Calculated properties

[DFT-r2SCAN] ruthenium aluminide (#221), fully relaxed (112)[-1-11] shear deformation (remark: not checked against measurements; approximate; only a few wavevectors were tested): true stress at the first instability (by a soft phonon) = 17.1 GPa, engineering shear strain at the first instability = 21.2 %
[one-shot HSE06 on r²SCAN+rVV10 orbitals and geometries] a free-standing (110) film of 8 cation layers cut from tetragonal (P42/nmc) ZrO2, indexed on a 3.6 × 3.6 × 5.2 Å cell, with 2 × (O replaced by 2 F) on each face per 26 Å² cell (remark: not checked against measurements; it may have no barrier to the lower form; only metastable; the k-mesh can miss a band edge): ionisation energy (mean of both faces) = 8.70 eV, electron affinity (mean of both faces) = 2.99 eV, calculated band gap (counting any surface states) = 5.71 eV
[HSE06 on r²SCAN geometries] amorphous InGaZnO4 cooled from the melt at 270 K/ps, O atom (neighbours Zn at 1.88 Å (which has 4 O), Zn at 1.96 Å (4 O), Zn at 2.00 Å (3 O), Zn at 2.02 Å (4 O); 3.57 Å from the defect) at an O vacancy holding one H (charge -1; as H on metal; the missing O was bonded to 1 In, 1 Ga and 2 Zn; nearest metals Zn at 1.7 Å, Zn at 1.8 Å, Ga at 1.8 Å, In at 2.6 Å and Zn at 3.3 Å) (remark: such values missed their lab check; a learned potential made the glass; it may ionize in a larger cell; metals trap two of the electrons, and in HSE06 such forms are almost never as stable as charge +1): quadrupole coupling C_Q of ¹⁷O = 3.68 MHz, field-gradient asymmetry η = 0.49
[DFT-r2SCAN] tantalum (#229), phosphorus in an interstitial position (P_i): relaxation volume (216-site supercell) = 20.4 Å³, distance from the defect atom to the nearest Ta atom = 2.27 Å, Bader charge of the P defect atom = -1.76 e
[rev-vdW-DF2//r²SCAN+rVV10] initially bare Cu(110), after adsorbing 2.8 H per nm², reaction 1/2 H2(g) → H(surface), 0.72 nm² cell (remark: r2SCAN+rVV10 missed its lab check): mean reaction energy (from zero up to this coverage) = -0.15 eV, mean reaction energy (from 1.4 per nm² up to this coverage) = -0.16 eV
[DFT-HSE06] monoclinic gallium(III) oxide, vacancy–magnesium defect pair (v_O–Mg_Ga), charge 0, spin 1/2, on the O site with 3 Ga at a mean 1.91 Å and the Ga site with 6 O at a mean 2.00 Å, about C1 symmetry, nucleus: Ga with 5 O at 1.91 to 1.98 Å, 3.52 Å from the atom with the most spin (remark: this charge is never the stable one; the isotropic part lacks core polarization): principal ⁶⁹Ga hyperfine value (smallest in size) = 69.1 MHz, principal ⁶⁹Ga hyperfine value (middle in size) = 69.3 MHz, principal ⁶⁹Ga hyperfine value (largest in size) = 91.2 MHz
[HSE06 on r²SCAN geometries] amorphous In-Ga-Zn oxide (In:Ga:Zn = 5:1:3), In atom (bonded to 6 O at 2.12 to 2.21 Å), defect-free, quenched sample 1 (remark: such values missed their lab check, which had only other elements; a learned potential made the glass): quadrupole coupling C_Q of ¹¹⁵In = -178 MHz
[HSE06-D3(BJ)//r²SCAN+rVV10] amorphous HfO2 with 6.7 OH per nm², reaction O-H* + Hf(NMe2)4 → O-Hf(NMe2)3* + HNMe2 (Hf(NMe2)4 = tetrakis(dimethylamido)hafnium) at a full inhibitor layer of trimethoxy(phenyl)silane (bound by SiPh(OMe)3 + H* → SiC8H11O2* + CH4O; 2.5 per nm²), less one molecule per cell,, 1.19 nm² cell (remark: not checked against measurements; a surface atom is drawn up, over an unknown barrier; one patch of a glass that a learned potential made; the reference layer relaxed to a lower form): reaction energy (from the separated reactants to the adsorbed products) = -0.80 eV, reaction energy (from the separated reactants to the separated products) = -0.75 eV
[r²SCAN+rVV10] a shorted capacitor of wurtzite Al0.67Sc0.33N (0001) between Ti-ended TiN(111) electrodes, 16 cation planes thick, ordered alloy with zigzag chains of the rarer cation, rock-salt TiN strained to fit the film, abrupt single-domain model, planes counted from the interface that the polarization points away from (remark: not checked against measurements; the electrode is strained by up to 5.6%): mean cation Bader charge in cation plane 1 = 2.14 e, mean cation Bader charge in cation plane 2 = 2.23 e, mean cation Bader charge in cation plane 3 = 2.23 e, mean cation Bader charge in cation plane 4 = 2.23 e, mean cation Bader charge in cation plane 5 = 2.23 e, mean cation Bader charge in cation plane 6 = 2.23 e
[DFT-r2SCAN] Sn guest atoms at the symmetric (10-12)[1-210] tilt boundary of hcp Ru, areal solute density 1.46 atoms/nm² (remark: this method missed its lab check): segregation energy from its most stable site in bulk Ru (negative if bound) (most stable site) = -0.50 eV
[ωB97X-D3(BJ)] transition state of the gas-phase silylation Mo(CH2CHCH2)Cp(CO)2 + SiH4 → Mo(SiH3)Cp(CO)2 + CH3CHCH2, singlet-state reaction: magnitude of the imaginary frequency = 726 cm-1, Mo-H distance (additional bond between the two reactants) = 1.70 Å, Mo-H Mayer bond order (additional bond between the two reactants) = 0.40, C-Si distance (additional bond between the two reactants) = 2.62 Å, C-Si Mayer bond order (additional bond between the two reactants) = 0.15, total Hirshfeld charge on the first reactant's atoms = 0.09 e
[DLPNO-CCSD(T)/CBS//B3LYP-D4 plus ωB97M-V/SMD solvation] reaction in water from reactants Si(OH)3(NHCH3) and H3PO4 to products CH3(NH2) and Si(OH)3(OP(O)(OH)2), 1 M in pure H2O, no dissociation, no explicit solvent waters (remark: checked against only a few measurements): Gibbs energy of reaction at 25 °C = -45.4 kJ/mol
[rev-vdW-DF2] Cl-precovered Rh(111) (6.0 Cl per nm²) with adsorbed Al(CH3)3, slab area 1.01 × 10⁻¹⁴ cm² per cell (remark: this method missed its lab check on clean surfaces; the layer rearranges into a higher form than its reference, and a lower one may exist): adsorption energy (negative if bound) = -1.52 eV, change in adsorption energy from the clean surface (positive if weaker) = 0.70 eV
[DFT-r2SCAN] N on O's site in amorphous In-Ga-Zn oxide (In:Ga:Zn = 3:2:1), at an O site originally bonded to Ga at 2.00 Å, In at 2.15 Å, In at 2.17 Å, In at 2.23 Å, Fermi level at the conduction band minimum, against ½N2 and ½O2 (remark: a learned potential made the glass; not checked against measurements, and a related check on crystals missed; a single hole may be bound too weakly; one site in one model): formation energy (charge 0) = 4.99 eV
[DFT-r2SCAN] amorphous In-Zn mixed oxide with a molar In-to-Zn ratio of 1:1, O atom (bonded to 1 In and 3 Zn; 3.83 Å from the defect) at interstitial H (charge -1; as a hydroxyl; nearest metals Zn at 2.4 Å, Zn at 2.4 Å, Zn at 2.5 Å, In at 2.7 Å and In at 3.0 Å) (remark: not checked against measurements; a learned potential made the glass; it may ionize in a larger cell; metals trap two of the electrons, and in HSE06 such forms are almost never as stable as charge +1; without the cell's charged background, about 0.2 eV higher per unit of positive charge; with the core hole its sign may differ): initial-state O 1s binding-energy shift (relative to its element's mean in the defect-free film) = -0.14 eV, initial-state O 1s binding-energy shift (relative to the same atom without the defect) = 0.01 eV
[PBE0-D3(BJ)//ωB97X-D3(BJ)] electron-induced heterolytic cleavage FeH2 → FeH⁺ + H⁻ in the gas phase (remark: not checked against measurements): thermochemical threshold energy at 0 K = 9.65 eV
[HSE06 on r²SCAN geometries] amorphous multicomponent oxide with In, Ga and Zn cations in a mole ratio of 5:1:6, O atom (bonded to 3 In and 1 Zn; 3.50 Å from the defect) at interstitial H (charge +1; as a hydroxyl; nearest metals In at 2.5 Å, In at 2.7 Å, In at 2.7 Å, Zn at 2.8 Å and Zn at 3.0 Å) (remark: such values missed their lab check; a learned potential made the glass): quadrupole coupling C_Q of ¹⁷O = 2.43 MHz
[PBE0-D3(BJ)/SMD//B3LYP-D4] hydrolytic cleavage by liquid water of the Si–N bond in Si(NHSiH3)(OSiH3)(OH)-NHSiH3 (a molecular model of SiO_xN_y), associative route in pure H₂O, 3 explicit waters in addition to the reactants (remark: this method missed its lab check): Gibbs energy of the reactant complex relative to the separated reactants (25 °C) = 12.9 kJ/mol, Gibbs energy of the first intermediate relative to the separated reactants (adduct, 25 °C) = 79.6 kJ/mol, Gibbs energy of the second intermediate relative to the separated reactants (adduct, 25 °C) = 29.1 kJ/mol, Gibbs energy of the product complex relative to the separated reactants (25 °C) = -15.6 kJ/mol
[r²SCAN+rVV10] Pca2₁ ZrO2 with 3.12% Be on cation sites, compensated by vacancies on 1.56% of O sites, (111)-oriented film, ε = 0% (biaxial), one Zr31BeO63 special quasirandom structure, monodomain, x1 along the long cell axis, x3 along P referenced to fluorite (remark: not checked against measurements; functionals disagree widely): piezoelectric constant e33 = -2.22 C/m²
[r²SCAN-D4//PBE0-D3(BJ)] gas-phase reaction Zr(NEtMe)4 + HF → ZrF(NEtMe)3 + HNEtMe (remark: not checked against measurements): reaction enthalpy at 298 K = -134.3 kJ/mol
[HISS] interstitial H near the interface of amorphous SiO2 on amorphous InGaZnO4 (model 2), d = 5.1 Å from interface 2 into a-InGaZnO4, bonding: 1 O (q = +1), 1 Ga (q = -1) (remark: one site in one model; one charge is only metastable; the same calculation in HSE06 missed its lab check): transition level above valence band of amorphous InGaZnO4 (+1/-1) = 4.40 eV
[DFT-PBEsol] cobalt (#194), (0001) cleavage through a layer of substitutional Ti on Co sites, Ti areal density 4.78 nm⁻², i.e. 1 per 4 in-plane primitive cells, uncharged cell, interlayer spacing 1.98 Å at the cut (remark: not checked against measurements): change in the rigid work of separation per Ti atom (from the pure crystal's) = -0.02 eV, peak traction (in rigid separation) = 35.0 GPa, relative change in the peak traction (from the pure crystal's) = -3.6 %
[ωB97X-D3(BJ)] gaseous BH2(OH)⁺, doublet, cation of: hydroxyborane: highest Hirshfeld spin population on one lone H on the central B = 0.29, Hirshfeld spin population on the hydroxo ligand = 0.20
[HSE06 on r²SCAN geometries] amorphous Ga-Zn oxide (Ga:Zn = 2:1), Ga atom (bonded to 5 O; to 4 O without the defect; 2.52 Å from the defect) at interstitial H (charge -1; as a hydroxyl; nearest metals Ga at 2.5 Å, Ga at 2.5 Å, Zn at 2.6 Å, Zn at 2.7 Å and Ga at 3.1 Å) (remark: such values missed their lab check; a learned potential made the glass; metals trap two of the electrons, and in HSE06 such forms are almost never as stable as charge +1; includes a lasting rearrangement of the glass): quadrupole coupling C_Q of ⁷¹Ga = 24.6 MHz
[r²SCAN+SOC + Boltzmann transport with a constant mean free path] LuPdAl (P-62m), r2SCAN structure (remark: the same calculation in r2SCAN missed its lab check; so anisotropic that a polycrystal's value can lie far from the mean): ordinary weak-field Hall coefficient at 295 K (negative if electron-like) (field along a) = 0.753 ×10⁻¹⁰ m³/C, ordinary weak-field Hall coefficient at 295 K (negative if electron-like) (field along c) = 0.574 ×10⁻¹⁰ m³/C, ordinary weak-field Hall coefficient at 295 K (negative if electron-like) (averaged over directions) = 0.693 ×10⁻¹⁰ m³/C
[r²SCAN+rVV10] Si-substituted Hf0.5Zr0.5O2 with the tetragonal P42/nmc structure and an Si cation fraction of 6.25%, coherent with the (001) plane of the polar phase at +1% biaxial strain, in its own most stable orientation, one SQS supercell (Hf15Zr15Si2O64) (remark: the tetragonal cell is distorted, and is tetragonal only on average): effective coordination number of Si = 4.0, mean bond length of Si = 1.670 Å, effective coordination number of Hf = 6.1, mean bond length of Hf = 2.112 Å, effective coordination number of Zr = 6.4, mean bond length of Zr = 2.142 Å
[LAK on r²SCAN geometries] amorphous multicomponent oxide with In, Ga and Zn cations in a mole ratio of 3:1:1, In atom (bonded to 5 O; 3.26 Å from the defect) at an O vacancy holding two H (charge 0; as two H on metals; the missing O was bonded to 3 In and 1 Ga; nearest metals Ga at 1.8 Å, In at 2.3 Å, In at 2.7 Å, In at 2.7 Å and In at 3.4 Å) (remark: such values missed their lab check, which had only other elements; a learned potential made the glass): quadrupole coupling C_Q of ¹¹⁵In = 152 MHz
[PBEsol on r²SCAN+rVV10 geometries] short-circuited NbN(111)/Hf0.5Zr0.5O2(001)/NbN(111) capacitor with a polar Pca2_1 film and Nb-terminated electrodes, 8 cation monolayers, chemically ordered, rocksalt NbN epitaxially strained to the ferroelectric, atomically sharp interfaces, monodomain, P referenced to the Fm-3m fluorite phase (remark: the same calculation in r2SCAN+rVV10 missed its lab check; an electrode reconstructed; a band edge may be pinned at the Fermi level; includes any change in the interface's bonding): change in the electron barrier on polarization switching (pointing away from the electrode minus toward it) = 0.49 eV
[DFT-PBEsol] wurtzite ZnO with uncompensated vacancies on 2.08% of the O sites, stress-free, Zn48O47 cell, lowest unconstrained path found for polarization reversal in 48 formula units (remark: not checked against measurements): switching barrier = 57.0 meV per formula unit
[DFT-r2SCAN] amorphous Ga-Zn mixed oxide with a molar Ga-to-Zn ratio of 5:1, O atom (bonded to 3 Ga at 1.86 to 1.93 Å) (the highest in coupling of 3 such), quenched, defect-free, sample ID 1 (remark: such values missed their lab check; a learned potential made the glass): quadrupole coupling C_Q of ¹⁷O = 6.63 MHz, field-gradient asymmetry η = 0.29
[RPBE//r²SCAN+rVV10] NiCl2(10-14), reaction Ni* + 2 Cl* + 2 H2O(g) → Ni vacancy + Ni(OH)2(g) + 2 HCl(g) at a top Ni atom (originally bonded to 5 Cl), 1.44 nm² cell (remark: r2SCAN+rVV10 missed its lab check on which materials etch): overall reaction energy per atom removed = 2.94 eV
[transition-state theory on HSE06-D3(BJ)//r²SCAN+rVV10] H-covered Si(001)-2×1, strained by −1.5% in its plane, reaction Si3H8(g) + H* → SiH3* + Si2H6(g) (exchange with a surface group; the molecule's Si atom gives one of its own H atoms to the leaving group, and takes the surface's) at a surface Si atom, 2.29 nm² cell (remark: not checked against measurements; a higher saddle may lie on the way): log10 of the rate of crossing the barrier in s⁻¹ (from the gas at 1 Torr, per free site, 400 °C) = -9.1, log10 of the rate of crossing the barrier in s⁻¹ (from the gas at 1 Torr, per free site, 600 °C) = -6.6, log10 of the rate of crossing the barrier in s⁻¹ (from the gas at 1 Torr, per free site, 800 °C) = -5.0, log10 of the rate of crossing the barrier in s⁻¹ (from the gas at 1 Torr, per free site, 1000 °C) = -3.9, log10 of the rate constant of crossing the barrier in s⁻¹ (from the adsorbed state, 400 °C) = -1.6, log10 of the rate constant of crossing the barrier in s⁻¹ (from the adsorbed state, 600 °C) = 1.7